CoMnCa2Si2 in P-4m2, #115 by DFT-r2SCAN (remark: the magnetic order is undecided) → net magnetic moment μ 0.35 μB/atom
β-PbF2(1 1 1) slab by r2SCAN+rVV10 → surface energy per unit area 0.37 J m-2
Pd2YSr in Pmmn, #59 by DFT-r2SCAN → calculated density 6.48 g/cm³, energy relative to competing phases 14 meV/atom, cohesive energy per atom 4.28 eV/atom, total density of states (TDOS) at E_F 0.51 per eV per atom
MgLiN in Fddd, #70 by r2SCAN+rVV10 → calculated density 2.39 g/cm³, energy relative to competing phases 60 meV/atom, cohesive energy per atom 3.50 eV/atom; vs observed: MgLiN (antifluorite type): density 2.41 g/cm³